Simulation summary

Q: What does DFT-r2SCAN give for CaPtGa6 [P4/mmm] (+1% biaxial strain in the (001) plane, other dimensions held)?
A: The nearest-neighbor distance averaged over all atoms is 2.636 Å, the min. Ca–1NN distance is 3.300 Å and the distance from calcium to the furthest atom in its first coordination sphere is 3.448 Å.

Q: What does MACE-MPA-0+D3(BJ) (machine-learned potential) give for Ga3SbSe2Te4 [Pm] (remark: doubtful: it relaxed to a cell whose proportions differ from the given one's by over 8%; without LO-TO splitting)?
A: The maximum zone-center phonon frequency (no LO-TO splitting) is 185 1/cm.

Task: estimate the DFT-PBEsol result for BaCaHf2O6 [Pmm2].
Answer: formation energy per atom -3.45 eV/atom

Q: What does MACE-MPA-0 (machine-learned potential) give for NaLiPb2Cl6 [R3] (on the lattice of NaLiSn2Cl6)?
A: The single-crystal elastic constant C44 is 8.22 GPa, the Poisson's ratio (Voigt–Reuss–Hill average) is 0.304, the speed of sound (longitudinal, polycrystalline) is 2.574 km/s, the transverse sound velocity vt of the polycrystalline aggregate is 1.365 km/s and the Debye temperature from elastic wave velocities is 148.2 K.